DFT results

[PBEsol on HSE06 geometries] wurtzite GaN, Li(Ga)-F(N) complex, charge +1, spin 1/2, about Cs symmetry, nucleus: Ga with 4 N at 1.93 to 1.94 Å, 1.94 Å from the atom with the most spin: quadrupole coupling eQVzz/h of ⁶⁹Ga = 4.92 MHz, net spin on the atom (in its Voronoi cell) = 0.001 electrons